| formula | space group | system | theory | remark | result |
|---|---|---|---|---|---|
| gaseous Mo(HCOO)Br3 | - | - | ωB97M-V//ωB97X-D3(BJ) | the singlet is spin-contaminated, so the true gap may be twice this | singlet–triplet gap (E$_S$ − E$_T$) 35.5 kJ mol⁻¹ |
| gas-phase dissociation Co(CO)(NO)(thf)⁻ (in loosely held pieces) → Co(CO)(NO)⁻ + THF | - | thf: tetrahydrofuran | ωB97M-V//ωB97X-D3(BJ) | not checked against measurements; spin-contaminated | D(0 K) 0.31 eV |
| hydrogen-covered InN(000$\bar{1}$) | - | reaction InCH3(g) + H* → InH(CH3)* (insertion in a surface bond) at a surface N atom, H on 3 of every 4 surface atoms, 1.30 nm² slab cell | transition-state theory on r2SCAN+rVV10 | not checked against measurements | log10 of the number of barrier crossings per second per free site from the gas at 1 Torr, 400 °C 1.5; log10 of the number of barrier crossings per second per free site from the gas at 1 Torr, 550 °C 1.7; log10 of the number of barrier crossings per second per free site from the gas at 1 Torr, 700 °C 1.9; log10(k/s⁻¹) from the adsorbed state at 400 °C 1.9; log10(k/s⁻¹) from the adsorbed state at 550 °C 4.0; log10(k/s⁻¹) from the adsorbed state at 700 °C 5.4 |
| the transition state in the aqueous cleavage of the Ge-Si bond of GeH2(SiH3)-SiH3 (a cluster model of SiGe) by HF2⁻ | - | no further explicit waters, etchant at 1 mol/L, direct path with no adduct; at this point: 2 Ge-F bonds form, Ge-Si breaks and H transfer | ωB97M-V/SMD//B3LYP-D4 | - | Ge–Si(leaving group) Wiberg bond index 0.07; charge of the central Ge in Knizia's intrinsic atomic orbital scheme 0.69 e; IAO charge q(Si) of the leaving atom -0.05 e; bond order (Wiberg) of the nascent Ge–F bond 0.56 |
| HfSiO4 | I41/amd | Fe on Hf's site, in its lowest form at each charge | hybrid DFT (HSE06) | the supercell may bias an open shell's anisotropy; not checked against measurements | strain derivative of the defect formation energy, dE_f/dε, for biaxial tension in the (001) plane, q = -2, E$_F$ at the VBM -49 meV/%; formation energy strain slope, uniaxial tension ∥ [100], q = -2, E$_F$ − E$_{VBM}$ = 0 -24 meV/% |
| rearranged NH$_2$/NH-functionalized a-Si$_3$N$_4$ surface | - | one impact of a neutral 25 eV O atom, incidence along the surface normal, lateral distance 1.12 Å to the N atom 4.2 Å below the top and 0.41 Å to the Si atom 5.2 Å below the top, slab temperature 0 K, at peak projectile force | r2SCAN molecular dynamics | one trajectory, not a mean; a learned potential made the glass | force felt by the impacting particle 68.4 eV/Å; projectile–nearest Si distance 1.15 Å; depth of the incident particle beneath the highest host atom (negative when above) 4.28 Å; projectile kinetic energy 7.20 eV |
| alpha-GaN | - | P$_{N}$–Ca$_{Ga}$ center, total magnetic moment 0 μB for q = +1 and 1 μB for q = 0, metastable configuration at q = +1 | DFT (r2SCAN) | it has rearranged away from the named sites | mass-weighted displacement ΔQ between charge states +1 and 0 13.06 amu^½ Å; max. atomic displacement, +1/0 1.04 Å |
| initially bare 4H-SiC(11-20), after adsorbing 3.7 HBr per nm² | - | 1.07 nm² cell | r2SCAN+rVV10 | - | q_C from Bader analysis before modification, averaged over surface C that will bond to 1 added H -2.78 e; mean net atomic charge (Bader) after modification, surface C with 1 added H neighbors -2.24 e; mean C–Si back-bond length before modification, for back bonds that stay intact, surface C bonded to 1 of the added H 1.799 Å; d$_{bb}$(C–Si), mean over intact back bonds, after modification, surface C bonded to 1 added H 1.858 Å |
| Sc/Cl co-substituted polar orthorhombic ZrO$_2$, Sc at 6.25% of the cation sublattice and Cl at 3.12% of the anion sublattice | - | no applied stress, one SQS realization with cell contents Zr$_{30}$Sc$_2$O$_{62}$Cl$_2$ | r2SCAN+rVV10 | - | density (ρ) 5.869 g/cm3; effective polar phonon frequency 296 1/cm |
| tetragonal perovskite PbTiO$_3$ | - | Sr$_{Ti}$ center | DFT (r2SCAN) | this charge state isn't settled | Bader charge on Sr for defect charge state q = 0 1.58 e; Bader charge on Sr for defect charge state q = -2 1.55 e |
| transition state of the gas-phase reaction Al(CH3CH(CH3)O)(CH3)2 + SiF(OSiH3)3 → Al(CH3CH(CH3)O)(CH3)F + Si(CH3)(OSiH3)3 | - | singlet path; second reactant: a molecular model of a fluoride; surface modeled: silica | ωB97X-D3(BJ) | - | magnitude of ν$_{imag}$ 52 1/cm; aluminum–silicon interatomic distance for the additional bond joining the reactants 2.78 Å; Mayer bond order (MBO) of the additional Al–Si bond linking the reactants 0.14; Σq_Hirshfeld (atoms of reactant 1) 0.10 e |
| clean TiN(100) | - | F atom (bonded to Ti of the surface) of reacted hexafluorobutadiene (split into C4F5 (on Ti) and F (on Ti)), adsorbed at an areal density of 0.86/nm² | RPBE ΔSCF on r2SCAN+rVV10 geometries | not checked against measurements; other products may be lower | ΔE$_B$(F 1s) + Φ(adsorbate-free surface), relative to gaseous C$_4$F$_6$ F bonded to C at 1.35 Å -7.06 eV |
| c-BN | - | v$_{B}$–O$_{N}$ center, charge 0, spin 1, about C3v symmetry, nucleus: N with 4 B at 1.56 to 1.58 Å, 2.46 Å from the atom with the most spin, mean of 6 alike | hybrid DFT (HSE06) | - | isotropic ¹⁴N hfcc 3.08 MHz; ¹⁴N anisotropic hyperfine constant b (A∥ = a + 2b) 1.13 MHz; quadrupolar coupling constant C$_Q$ for nitrogen-14 0.18 MHz; quadrupole asymmetry parameter 0.13; Voronoi atomic spin population ρ 0.035 electrons; PAW-sphere s spin population of the atom 0.003 electrons |
| a-InGaZnO$_4$ at a low density of 5.24 g/cm³ | - | O atom (of a hydroxyl; neighbours Zn at 2.03 Å (which has 4 O), Zn at 2.08 Å (4 O), Zn at 2.10 Å (4 O); H at 0.966 Å; 0.97 Å from the defect) at interstitial H (charge +1; as a hydroxyl; nearest metals Zn at 2.7 Å, Zn at 2.7 Å, Zn at 2.7 Å, Zn at 3.5 Å and In at 3.8 Å), smeared by 1 eV, energy axis anchored to the peak position measured for ZnO | r2SCAN with half a core hole | not checked against measurements; a learned potential made the glass | O K-edge absorption cross section at the 1st of 2 peaks 1.72 Mb; maximum cross-section σ$_{max}$ of O K-edge absorption peak 2 of 2 0.65 Mb |
| Pca2_1 ZrO$_2$ (010) slab in vacuum (6 cation layers) | - | polar axis c, 2×1 cell, bare, doped with 1 Al for Zr and 1 interstitial H per 54 Å² cell, dopants in the middle layers | one-shot HSE06 on r2SCAN+rVV10 orbitals and geometries | not checked against measurements; the k-mesh can miss a band edge | IE (higher-E$_{vac}$ face) 8.86 eV; IE (lower-E$_{vac}$ face) 8.76 eV; E$_{EA}$ on the high-vacuum-level side of the film 3.98 eV; electron affinity (EA) on the lower-vacuum-level side 3.89 eV; calculated band gap E$_g$ (counting any surface states) 4.88 eV |
| ZrF$_4$ in the amorphous phase | - | reaction Zr* + 4 F* + 3 SiI4(g) → Zr vacancy + ZrFI3(g) + 3 SiFI3(g) at a top Zr atom (originally bonded to 6 F), 1.39 nm² slab cell | HSE06-D3(BJ)//r2SCAN+rVV10 | r2SCAN+rVV10 missed its lab check on which materials etch; one site of one small amorphous model | overall reaction energy, normalised to the number of atoms removed 2.23 eV |
| γ-InSe (R3m) with 3.12 % of the In atoms substituted by Si, i.e. 5.3×10²⁰ Si per cm³ | - | bulk, supercell with neutral dopants, site next to 3 Se and 1 In in the upper (+z) half-layer, fixed undoped r2SCAN+rVV10 lattice, Wyckoff site symmetry 3m, spin-orbit coupling omitted | TASK on r2SCAN+rVV10 geometries | the same calculation in HSE06 missed its lab check; another form is close in energy, and other methods may prefer it; the sampled k-points may miss some valleys | absorption-edge upshift ΔE (undoped host + jellium, same electron concentration n) 0.813 eV; optical mass m$_{opt}$ with the donors replaced by host atoms and jellium at the same free-electron count 0.392 m_0; unscreened plasma frequency of the undoped host with the same number of electrons in a jellium background 1.37 eV |
| diffusion of the Ru self-interstitial along the coincidence interface of RuAl(110) with Ti-terminated TiN(111) | - | 13:21 heterointerface supercell, azimuthal angle 11.3°, misfit strain of 1.7% and -1.2% accommodated in TiN | RPBE | the same calculation in r2SCAN missed its lab check; an idealized interface | ΔE$_{seg}$ (reference: same defect in bulk RuAl, negative = segregation favored) -1.76 eV |
| CaF$_2$(111) facet | - | ligand transfer F* + HBr → Br* + HF, which hands Br to a top Ca atom (originally bonded to 7 F), 1.52 nm² slab cell | rev-vdW-DF2//r2SCAN+rVV10 | r2SCAN+rVV10 missed its lab check on barriers; a barrierless path may exist; a higher saddle may lie on the way; the saddle covers only a later part of the step | forward activation energy, relative to the initial state (IS) 0.10 eV; saddle-point energy relative to the separated reactants -0.21 eV |
| chd* → cyclo[CH$_2$CHCHCHCHCH]* + H* on Mo(110) with 5.3 Br nm⁻² preadsorbed | - | 1.12 nm² cell, chd: 1,3-cyclohexadiene | optB88-vdW//rev-vdW-DF2 | the same calculation in rev-vdW-DF2 missed its lab check on clean surfaces' barriers; the layer rearranges into a higher form than its reference, and a lower one may exist | activation barrier relative to the adsorbed reactant 0.29 eV; TS energy shift, covered minus clean surface, gas-referenced 1.21 eV |
| clean In$_{0.5}$Ga$_{0.5}$As(110) | - | C atom (bonded to 3 H and Si; one of 3 alike) of intact adsorbed SiMe3(NMe2), adsorbed at an areal density of 0.69/nm² | HSE06 ΔSCF on r2SCAN+rVV10 geometries | its lab check passed, but had no case like this; the alloy is an ordered stand-in | C 1s core-level binding energy (CLBE, from the surface's pre-adsorption vacuum level, aligned to one measured peak) 289.48 eV |
| F migration (inward) at NiAl(100) (Al termination) | - | initial state: most stable subsurface site down to 2.15 Å, final state: most stable site 2.15–4.3 Å deep, moving atom: the most weakly adsorbed of 3 F per cell (4.5 nm⁻²), others remain adsorbed | RPBE + harmonic transition-state theory on rescaled rev-vdW-DF2 geometries and vibrations | not checked against measurements; metastable, as a structure with another adatom moved lies lower | log10 of the rate coefficient in 1/s at 200 °C 2.3; log10 of the rate coefficient in 1/s at 300 °C 4.1; log10 of the rate coefficient in 1/s at 400 °C 5.4 |
| hydroxylated m-HfO$_2$($\bar{1}$11) with 2.3 terminal and 2.3 bridging OH groups per nm² | - | band of the C-C stretch of CH3 bonded to C (mixed with the rock of CH3 bonded to C; skeletal bend at S bonded to C and two Hf; the higher in wavenumber of 2 such; one mode per cell) at the reacting site after the step OH* + EtSH → SEt* + H2O, 1.3 nm² per periodic cell | DFT (PBEsol) | the product may have lower forms | average length of the stretching bonds 1.515 Å |
| tetragonal Ti$_2$N | P4$_2$/mnm, #136 | bound Br–vacancy pair, with the vacancy on the Ti site,, Br coordinated by 4 N and 5 Ti | DFT (r2SCAN) | rough, from a coarse k-mesh | V$_{rel}$ 9.1 Å3 |